Zn2CdMg3O6 (space group P3m1, No. 156), N_O defect (site 2 of 6), with 16.7% nitrogen / HSEsol / calculated highest occupied to lowest unoccupied eigenvalue gap: 0.000 eV
GaIn3TeSe3 (space group P3m1, No. 156) / DFT (LDA) / calculated highest occupied to lowest unoccupied eigenvalue gap: 0.026 eV
AlSc3N4 (space group R-3m, No. 166) / DFT (LDA) / calculated highest occupied to lowest unoccupied eigenvalue gap: 0.116 eV
BaSeTe (space group Cc, No. 9), Cl_Te defect, with 12.5% chlorine / DFT (LDA) / calculated highest occupied to lowest unoccupied eigenvalue gap: 0.000 eV
BiLa4Sb3 (space group Pm-3m, No. 221), Bi_Sb^{×} defect, 32-atom simulation cell / DFT-r2SCAN / calculated highest occupied to lowest unoccupied eigenvalue gap: 0.000 eV
Ga4TeSe2S (space group P3m1), Bi substituting for Te, 1 in 4 / PBEsol+D3(BJ) (remark: doubtful: the moment doesn't fit the electron count, so bands are partly filled on this k-mesh) / calculated highest occupied to lowest unoccupied eigenvalue gap: 0.000 eV
AlGa3N2P2 (space group P3m1, No. 156), S_N defect (next to 3 Al and 1 Ga), 1 out of 8 / DFT-r2SCAN / calculated highest occupied to lowest unoccupied eigenvalue gap: 0.000 eV
Sn2GeSeTe2 (space group P3m1), neutral Ge-on-Te antisite (next to 3 Ge and 3 Sn), 24-atom cell / DFT-PBEsol / calculated highest occupied to lowest unoccupied eigenvalue gap: 0.000 eV
InSc5N6 (space group Cmmm, No. 65), Mn_Sc defect (site 1 of 3), 1 out of 10 / DFT-r2SCAN (remark: doubtful: the moment doesn't fit the electron count, so bands are partly filled on this k-mesh) / calculated highest occupied to lowest unoccupied eigenvalue gap: 0.000 eV
C40 moly disilicide, Zr_Mo defect, 1 out of 9 / DFT-HSE06 / calculated highest occupied to lowest unoccupied eigenvalue gap: 0.133 eV
HgZnSeTe (space group R3m), Bi substituting for Te, 1 in 7 / DFT-PBEsol / calculated highest occupied to lowest unoccupied eigenvalue gap: 0.000 eV
HgCdBeSe3 (space group P3m1, No. 156), Au_Hg defect, 1 out of 4 / r2SCANh / calculated highest occupied to lowest unoccupied eigenvalue gap: 0.000 eV